TiRu (space group Pm-3m, cubic), vacancy-mediated migration of gallium, occupying the Ru lattice site, associated with a missing Ru atom / PBEsol on r2SCAN geometries (remark: not checked against measurements) / solute–vacancy binding enthalpy at 0 K (positive when the pair is bound) 0.05 eV
ZnO (wurtzite), Co content 8.33% of cation sites, stress-free, one Zn44Co4O48 SQS, most favourable unconstrained ferroelectric reversal path identified in a cell of 48 f.u. / DFT-LDA (remark: not checked against measurements; a structure has almost no gap, so the k-mesh may be too coarse) / energy barrier for polarization reversal 66.3 meV per formula unit
sublimation Hf2(C6H15NSi)2(NMe2)4(s) → Hf2(C6H15NSi)2(NMe2)4(g) (C6H15NSi has SMILES CC[Si]([N-2])(CC)CC), molecular crystal, sp. gr. P21/c, Z(primitive) = 2, assumed isotypic with the Ti analogue / r2SCAN-D4//rev-vdW-DF2 (remark: the same calculation in rev-vdW-DF2 missed its lab check on differences between like compounds) / electronic energy change on sublimation (no vibrational terms) 135.1 kJ/mol / ΔH_sub(298 K) 132.7 kJ/mol / D4 London dispersion contribution to the sublimation energy (no vibrations) 94.3 kJ/mol
gas-phase ligand exchange SiH(CH3)3 + Si(CH3)3(N(CH3)2) → SiH(CH3)2(N(CH3)2) + Si(CH3)4 / ωB97M-V//ωB97X-D3(BJ) (remark: not checked against measurements) / ΔH‡(298 K) relative to separated reactants on the singlet surface 221.1 kJ/mol
wurtzite GaN, boron-magnesium pair (BGa–MgGa), charge 0, C1 symmetry, local vibrational mode: the 3rd highest of 9, mostly of atoms other than the defect's B / DFT (r2SCAN) / ω_harm 802 cm^-1 / harmonic LVM frequency for ¹⁰B instead of ¹¹B at the defect B site 805 cm^-1
amorphous multicomponent oxide with In, Ga and Zn cations in a mole ratio of 3:2:1, Ga atom (bonded to 4 O at 1.81 to 1.86 Å), non-defective cell, melt-quench realization 6 / LAK on r2SCAN geometries (remark: such values missed their lab check; a learned potential made the glass) / ⁷¹Ga quadrupolar coupling constant C_Q 14.0 MHz
amorphous multicomponent oxide with In, Ga and Zn cations in a mole ratio of 4:1:1, In atom (with a share of the trapped electrons; neighbours O at 2.13, 2.21, 2.28 and 2.31 Å; nearest metal Ga at 2.60 Å; 1.92 Å from the defect) at an O vacancy with one H 3.2 Å away (charge -1; as H on metal; the missing O was bonded to 2 In, 1 Ga and 1 Zn; the metals nearest to the vacant site are Ga at 1.5 Å, In at 1.9 Å, In at 2.1 Å, Ga at 3.7 Å and In at 3.8 Å) / LAK on r2SCAN geometries (remark: such values missed their lab check, which had only other elements; a learned potential made the glass; it may ionize in a larger cell; metals trap two of the electrons, and in HSE06 such forms are almost never as stable as charge +1; includes a lasting rearrangement of the glass; the sign means little, as η is near 1) / ¹¹⁵In quadrupolar coupling constant C_Q -265 MHz / quadrupolar asymmetry parameter ηQ 0.99
non-crystalline Ga-Zn oxide of metal composition Ga:Zn = 5:1, O atom (bonded to 3 Ga; 3.56 Å from the defect) at interstitial H (charge +1; as a hydroxyl; nearest metals Ga at 2.5 Å, Ga at 2.5 Å, Ga at 2.8 Å, Zn at 3.1 Å and Zn at 3.3 Å) / HSE06 on r2SCAN geometries (remark: such values missed their lab check; a learned potential made the glass) / ¹⁷O quadrupolar coupling constant C_Q 6.43 MHz
ligand redistribution MoO2Cl2(g) + BBr3(g) → MoO2BrCl(g) + BBr2Cl(g) / CCSD(T)//ωB97X-D3(BJ) (remark: not checked against measurements; its basis overbinds saddles with such heavy atoms, so the barrier is probably too low) / enthalpy of the singlet transition state for step 2 of 2 relative to the separated reactants at 298 K 14.0 kJ/mol
P substituting for Si at the coincidence interface of Si-terminated NiSi2(111) with O-terminated α-quartz SiO2(0001), substituting on the most compressed Si site, one solute atom per 0.88 nm², matched at 7:4 surface cells, rotated by 19.1°, SiO2 strained by 2.4% and 2.4% / DFT (r2SCAN) (remark: not checked against measurements; an idealized interface, with no sites tried inside the SiO2; the partner has distorted) / segregation energy from substitutional solution in the NiSi2 bulk (negative when the solute is bound) 1.19 eV
Be-for-Ta substitution in amorphous TaC, averaged over sites / RPBE on r2SCAN geometries (remark: not checked against measurements; a learned potential made the glass; some hops don't start from their lowest state; some hops differ from the host atom's; only 1 site gave a value; sites were chosen for an easy hop of the host's atom) / binding energy of the solute–V_Ta pair at neighbouring sites (positive = bound) -0.82 eV / ΔQ relative to Ta self-diffusion (ΔEm − Eb, vacancy mechanism, Eb > 0 for attraction) -0.47 eV
surface-hydroxylated anatase TiO2(001) (4.7 OH_t/nm²), intact adsorbed O3, θ = 0.78 nm⁻² / r2SCAN on r2SCAN+rVV10 geometries (remark: the real surface's full reconstruction is left out) / vacuum level with the adsorbate relative to that of the adsorbate-free surface -0.21 eV
NH3* on Mo(321) at an acac precoverage of 1.8 nm⁻², 1.67 nm² cell, acac: acetylacetonate / rev-vdW-DF2 (remark: this method missed its lab check on clean surfaces; the layer has a lower arrangement that the search missed; the clean surface's cell may differ in width) / change in adsorption energy relative to the clean surface (positive = weaker binding) 0.02 eV
aminated m-HfO2(001) (μ-NH2: 3.8 per nm², μ-OH: 3.8 per nm²), recoil ejection of Hf from the surface, outward kick perpendicular to the surface on the Hf atom (5 Hf-O plus 1 Hf-N surface bonds, 2.15 Å below the top atom), 1.06 nm² supercell at 0 K / DFT (r2SCAN) / mean length of its Hf-O bonds to the surface before the kick 2.08 angstrom / initial length of the Hf–N bond to the surface 2.20 angstrom / Bader partial charge on the recoil hafnium atom before it is kicked 2.56 e / mean Bader charge on the bonded N neighbors before the kick -1.41 e / mean Bader charge on the bonded O neighbors before the kick -1.32 e
aqueous conversion of [Ag(C2HO4)(H2O)2] (distorted T-shaped, singlet, ligand bound by 1 carboxyl O, protonated at carboxyl O) to [Ag(C2HO4)(H2O)] (T-shaped, singlet, ligand bound by 2 carboxyl O, protonated at carboxyl O), balanced by liquid water; ligand, in any protonation state: oxalate / LC-ωPBE-D3(BJ)/SMD//B3LYP-D4 with no outer waters (remark: not checked against measurements) / standard-state Gibbs free energy change (25 °C) -7.8 kJ/mol
HfSiO4 (space group I41/amd), N on O's site next to P on Si's site, charge 0, atom: P with 1 N at 1.55 Å and 3 O at 1.57 to 1.58 Å, part of the defect / PBEsol ΔSCF on r2SCAN geometries (remark: such values missed their lab check, which had only other elements) / P 2p core-level binding energy shift relative to substitutional P on the Si site in charge state +1 -1.39 eV